Computed values

Compound; Symmetry; Functional; Result
Zr2RhIrGe2; Pmc21; r²SCAN; "ε2 at 3 eV excluding the intraband (Drude) term 16; ε2 at 5 eV excluding the intraband (Drude) term 11"
F6PdSb; Fm-3m; r²SCAN; "ε2 at 3 eV excluding the intraband (Drude) term 1.7; ε2 at 5 eV excluding the intraband (Drude) term 0.30"
Pt3Zn; Cmmm; r²SCAN; "ε2 at 0.5 eV excluding the intraband (Drude) term 87; ε2 at 0.75 eV excluding the intraband (Drude) term 44; ε2 at 1 eV excluding the intraband (Drude) term 32; ε2 at 1.25 eV excluding the intraband (Drude) term 26; ε2 at 1.5 eV excluding the intraband (Drude) term 23; ε2 at 2 eV excluding the intraband (Drude) term 17"
HfMgNi2; Fm-3m; r²SCAN; "ε2 at 0.5 eV excluding the intraband (Drude) term 87; ε2 at 0.75 eV excluding the intraband (Drude) term 27; ε2 at 1 eV excluding the intraband (Drude) term 8.8; ε2 at 1.25 eV excluding the intraband (Drude) term 5.2; ε2 at 1.5 eV excluding the intraband (Drude) term 4.6; ε2 at 2 eV excluding the intraband (Drude) term 9.5"
Co3Ta2; Fdd2; r²SCAN; "ε2 at 0.5 eV excluding the intraband (Drude) term 99; ε2 at 0.75 eV excluding the intraband (Drude) term 75; ε2 at 1 eV excluding the intraband (Drude) term 52; ε2 at 1.25 eV excluding the intraband (Drude) term 49; ε2 at 1.5 eV excluding the intraband (Drude) term 44; ε2 at 2 eV excluding the intraband (Drude) term 34"
Cu2HfMg; Fm-3m; r²SCAN; "ε2 at 0.5 eV excluding the intraband (Drude) term 52; ε2 at 0.75 eV excluding the intraband (Drude) term 42; ε2 at 1 eV excluding the intraband (Drude) term 32; ε2 at 1.25 eV excluding the intraband (Drude) term 27; ε2 at 1.5 eV excluding the intraband (Drude) term 17; ε2 at 2 eV excluding the intraband (Drude) term 7.4"
CuGa3Y3; C2/m; r²SCAN; "ε2 at 3 eV excluding the intraband (Drude) term 8.9; ε2 at 5 eV excluding the intraband (Drude) term 9.4"
Ag2Au4Ga; Cmmm; r²SCAN; "ε2 at 3 eV excluding the intraband (Drude) term 7.5; ε2 at 5 eV excluding the intraband (Drude) term 4.6"
Ag4GaTe5; I4/m; r2SCAN+rVV10; "ε2 at 0.5 eV excluding the intraband (Drude) term 92; ε2 at 0.75 eV excluding the intraband (Drude) term 45; ε2 at 1 eV excluding the intraband (Drude) term 22; ε2 at 1.25 eV excluding the intraband (Drude) term 12; ε2 at 1.5 eV excluding the intraband (Drude) term 7.7; ε2 at 2 eV excluding the intraband (Drude) term 7.0"
triiron nitride (Fe3N); C222_1; r²SCAN; "ε2 at 3 eV excluding the intraband (Drude) term 15; ε2 at 5 eV excluding the intraband (Drude) term 7.3"
Ca2GaGe4Pt3; P-4m2; r²SCAN; "ε2 at 3 eV excluding the intraband (Drude) term 8.6; ε2 at 5 eV excluding the intraband (Drude) term 6.7"
AlGa2Mg3; Ibam; r²SCAN; "ε2 at 0.5 eV excluding the intraband (Drude) term 49; ε2 at 0.75 eV excluding the intraband (Drude) term 37; ε2 at 1 eV excluding the intraband (Drude) term 25; ε2 at 1.25 eV excluding the intraband (Drude) term 24; ε2 at 1.5 eV excluding the intraband (Drude) term 31; ε2 at 2 eV excluding the intraband (Drude) term 56"
Li2Mg2NiRhIn2; P-4m2; r²SCAN; "ε2 at 3 eV excluding the intraband (Drude) term 7.2; ε2 at 5 eV excluding the intraband (Drude) term 5.5"
La3Ni2Sn4; C2/m; r²SCAN; "ε2 at 0.5 eV excluding the intraband (Drude) term 35; ε2 at 0.75 eV excluding the intraband (Drude) term 28; ε2 at 1 eV excluding the intraband (Drude) term 28; ε2 at 1.25 eV excluding the intraband (Drude) term 23; ε2 at 1.5 eV excluding the intraband (Drude) term 19; ε2 at 2 eV excluding the intraband (Drude) term 17"
IrNi4Pd3; I4/mmm; r²SCAN; "ε2 at 0.5 eV excluding the intraband (Drude) term 137; ε2 at 0.75 eV excluding the intraband (Drude) term 70; ε2 at 1 eV excluding the intraband (Drude) term 49; ε2 at 1.25 eV excluding the intraband (Drude) term 41; ε2 at 1.5 eV excluding the intraband (Drude) term 33; ε2 at 2 eV excluding the intraband (Drude) term 21"
CrFe5; Cmmm; r²SCAN; "ε2 at 0.5 eV excluding the intraband (Drude) term 58; ε2 at 0.75 eV excluding the intraband (Drude) term 57; ε2 at 1 eV excluding the intraband (Drude) term 49; ε2 at 1.25 eV excluding the intraband (Drude) term 39; ε2 at 1.5 eV excluding the intraband (Drude) term 34; ε2 at 2 eV excluding the intraband (Drude) term 29"
Al3Sr; P6_3/mmc; r²SCAN; "ε2 at 3 eV excluding the intraband (Drude) term 14; ε2 at 5 eV excluding the intraband (Drude) term 3.8"
MgRh2Zn6; C2/m; r²SCAN; "ε2 at 3 eV excluding the intraband (Drude) term 13; ε2 at 5 eV excluding the intraband (Drude) term 7.8"
IrPt2; P-3m1; r²SCAN; "ε2 at 0.5 eV excluding the intraband (Drude) term 217; ε2 at 0.75 eV excluding the intraband (Drude) term 101; ε2 at 1 eV excluding the intraband (Drude) term 63; ε2 at 1.25 eV excluding the intraband (Drude) term 42; ε2 at 1.5 eV excluding the intraband (Drude) term 34; ε2 at 2 eV excluding the intraband (Drude) term 22"
AgIn3Y; I4mm; r²SCAN; "ε2 at 0.5 eV excluding the intraband (Drude) term 54; ε2 at 0.75 eV excluding the intraband (Drude) term 48; ε2 at 1 eV excluding the intraband (Drude) term 34; ε2 at 1.25 eV excluding the intraband (Drude) term 27; ε2 at 1.5 eV excluding the intraband (Drude) term 36; ε2 at 2 eV excluding the intraband (Drude) term 30"
AgBaGaGe2; I-4m2; r²SCAN; "ε2 at 3 eV excluding the intraband (Drude) term 16; ε2 at 5 eV excluding the intraband (Drude) term 7.0"
Fe4NiTa; F-43m; r²SCAN; "ε2 at 0.5 eV excluding the intraband (Drude) term 105; ε2 at 0.75 eV excluding the intraband (Drude) term 90; ε2 at 1 eV excluding the intraband (Drude) term 46; ε2 at 1.25 eV excluding the intraband (Drude) term 36; ε2 at 1.5 eV excluding the intraband (Drude) term 38; ε2 at 2 eV excluding the intraband (Drude) term 29"
Cu5La5Ni2; C2/m; r²SCAN; "ε2 at 3 eV excluding the intraband (Drude) term 9.5; ε2 at 5 eV excluding the intraband (Drude) term 5.5"
C2CsO6Pb; C2/c; r²SCAN; "ε2 at 3 eV excluding the intraband (Drude) term 1.3; ε2 at 5 eV excluding the intraband (Drude) term 0.29"